cristobalite-type BPO4 (I-4, No. 82)
functional: r2SCAN+rVV10
shear modulus: 67 GPa
Young's modulus: 150 GPa